Task: estimate the rev-vdW-DF2//r2SCAN+rVV10 result for the reaction Co(NMe3)2* + 2 Cl* → Co vacancy + CoCl2(NMe3)2(g) at a top Co atom (originally bonded to 5 Cl) on CoCl2(10-14) (1.49 nm² cell) (remark: not checked against measurements).
Answer: desorption energy of the etch product 1.17 eV

Q: What does HSE06-D3(BJ)//r2SCAN+rVV10 give for the reaction Ni(PEt3)2* + 2 Cl* → Ni vacancy + NiCl2(PEt3)2(g) at a top Ni atom (originally bonded to 5 Cl) on NiCl2 (10-14) (1.44 nm² cell) (remark: not checked against measurements; another spin state is close in energy)?
A: The desorption energy of the etch product is 2.05 eV.

Task: estimate the ωB97M-V//r2SCAN+rVV10 result for the reaction Hf(NH3)2* + 4 F* → Hf vacancy + HfF4(NH3)2(g) at a top Hf atom (originally bonded to already come out onto the surface, 6.3 Å from its site, and has 6 F) on fluorinated (-111)-oriented slab of monoclinic HfO2 with 18.3 × 10¹⁴ fluorine atoms per cm² (in a rebuilt form of the surface, 1.31 nm² cell) (remark: not checked against measurements; the surface has many rebuilt forms, and lower ones may exist; the surface is metastable, as it has a lower form).
Answer: desorption energy of the etch product 4.05 eV

Task: estimate the ωB97M-V//r2SCAN+rVV10 result for the reaction Ba(CH3)* + F* → Ba vacancy + BaF(CH3)(g) at a top Ba atom (originally bonded to 7 F) on BaF2 (111) (1.48 nm² cell) (remark: not checked against measurements).
Answer: desorption energy of the etch product 5.96 eV

Q: What does RPBE//r2SCAN+rVV10 give for the reaction ZnCl2(CO)* + 2 H* (on O) → Zn vacancy holding 2 H + ZnCl2(CO)(g) at a top Zn atom (originally bonded to 3 O) on unmodified (10-10) surface of B4-type (wurtzite) ZnO (1.34 nm² cell) (remark: not checked against measurements; a state may be metastable)?
A: The desorption energy of the etch product is 1.60 eV.

Task: estimate the ωB97M-V//r2SCAN+rVV10 result for the reaction In(HCOO)2* + F* → In vacancy + InF(HCOO)2(g) at a top In atom (originally bonded to 6 F) on InF3 (01-12) (1.17 nm² cell) (remark: not checked against measurements; a state may be metastable).
Answer: desorption energy of the etch product 4.63 eV

Task: estimate the RPBE//r2SCAN+rVV10 result for the reaction CoCl2(PMe3)2* → CoCl2(PMe3)2(g) at the added Co atom (originally bonded to 3 Co) on adatom-bearing Co(0001) (1.31 nm² cell) (remark: not checked against measurements; a ligand lies nearer to the terrace than to the adatom; a state may be metastable; another spin state is close in energy).
Answer: desorption energy of the etch product 0.45 eV

Q: What does HSE06-D3(BJ)//r2SCAN+rVV10 give for the reaction ZrBr2* + 2 F* → Zr vacancy + ZrF2Br2(g) at a top Zr atom (originally bonded to 6 F) on β-ZrF4(100) slab (1.54 nm² cell) (remark: not checked against measurements; a state may be metastable)?
A: The desorption energy of the etch product is 2.97 eV.

Q: What does rev-vdW-DF2//r2SCAN+rVV10 give for the reaction Al(C2H5)* + 2 F* → Al vacancy + AlF2(C2H5)(g) at a top Al atom (originally bonded to 5 F) on amorphous-state AlF3 (1.39 nm² cell) (remark: not checked against measurements; one site of one small amorphous model)?
A: The desorption energy of the etch product is 3.58 eV.

Task: estimate the r2SCAN+rVV10 result for the reaction GaCl2* + F* → Ga vacancy + GaFCl2(g) at a top Ga atom (originally bonded to 5 F) on fivefold site on the (01-12) surface of GaF3 (2.01 nm² cell) (remark: not checked against measurements; a state may be metastable).
Answer: desorption energy of the etch product 3.77 eV

Q: What does rev-vdW-DF2//r2SCAN+rVV10 give for the reaction AlBr3* → Al vacancy + AlBr3(g) at a top Al atom (originally bonded to 3 F and 3 O) on fluorinated α-Al2O3(0001), with 10.2 F per nm² (in a rebuilt form of the surface, 1.37 nm² cell) (remark: not checked against measurements; a state may be metastable; the starting site has a lower form; the surface has many rebuilt forms, and lower ones may exist)?
A: The desorption energy of the etch product is 3.72 eV.

Task: estimate the r2SCAN+rVV10 result for the reaction HfCl* + 3 F* → HfF3Cl(g) at the added Hf atom (originally bonded to 6 F) on HfF4(100) plus one HfF4 unit (1.52 nm² cell) (remark: not checked against measurements).
Answer: desorption energy of the etch product 2.04 eV

Task: estimate the ωB97M-V//r2SCAN+rVV10 result for the reaction La(CH3)3* → La vacancy + La(CH3)3(g) at a top La atom (originally bonded to 8 Cl) on LaCl3 (10-10) (1.96 nm² cell) (remark: not checked against measurements).
Answer: desorption energy of the etch product 4.39 eV

Task: estimate the rev-vdW-DF2//r2SCAN+rVV10 result for the reaction La(acac)3* → La vacancy + La(acac)3(g) at a top La atom (originally bonded to 9 F) on LaF3 (0001) (1.33 nm² cell) (remark: not checked against measurements; a state may be metastable).
Answer: desorption energy of the etch product 4.04 eV

Task: estimate the RPBE//r2SCAN+rVV10 result for the reaction Hf(C2H5)2* + 2 Cl* → Hf vacancy + HfCl2(C2H5)2(g) at a top Hf atom (originally bonded to 4 O and 3 Cl) on Cl-terminated (-111) surface of monoclinic HfO2 with 9.2 Cl atoms per nm² (1.31 nm² cell) (remark: not checked against measurements; includes the strain of a crowded layer; may include a rearrangement of the surface).
Answer: desorption energy of the etch product -0.46 eV

Task: estimate the rev-vdW-DF2//r2SCAN+rVV10 result for the reaction Sn(NMe2)* + 3 F* → Sn vacancy + SnF3(NMe2)(g) at a top Sn atom (originally bonded to 6 F) on SnF4(001) (1.65 nm² cell) (remark: not checked against measurements).
Answer: desorption energy of the etch product 3.61 eV